Simulation summary

We ran GGA-PBEsol on Ca2O6SnTi (No. 225) (remark: doubtful) and found that its conduction-band effective mass is 2.01 m₀.

When AlCu2O4Sc (No. 12) (on the lattice of Cu2InAlO4) is calculated with r²SCAN, the conduction-band effective mass is 0.67 m₀.

When AlGa2LuO6 (No. 146) is calculated with GGA-PBE, the conduction-band effective mass is 0.31 m₀.

When AlYO3 (P3m1) is calculated with WC, the conduction-band effective mass is 0.38 m₀.

When LaO6Pb2Ta (No. 12) (-3% biaxial strain in the (001) plane) is calculated with GGA-PBEsol, the conduction-band effective mass is 0.37 m₀.

When La3YO6 (P3m1) is calculated with revPBE, the conduction-band effective mass is 1.74 m₀.

When beta-GaLiO2 (+1% biaxial strain in the (010) plane) is calculated with mBJ, the conduction-band effective mass is 0.52 m₀.

When CdGa4O8Zn (No. 216) (-1.2% uniaxial strain along [110]) is calculated with GGA-PBEsol, the conduction-band effective mass is 0.22 m₀.

We ran GGA-PBEsol on Al4As4In3P3 (No. 160) (at 1.5 GPa) and found that its conduction-band effective mass is 0.36 m₀.

We ran r²SCAN+rVV10 on WMoS4 (C2/m) (at 1.5 GPa) (remark: doubtful) and found that its conduction-band effective mass is 0.53 m₀.

We ran GFN1-xTB (tight binding) on ordered W0.5Mo0.5Se2 (No. 164) (at 6 GPa) and found that its conduction-band effective mass is 0.63 m₀.

When O6Pb2SnTi (No. 25) is calculated with GGA-PBE, the conduction-band effective mass is 0.60 m₀.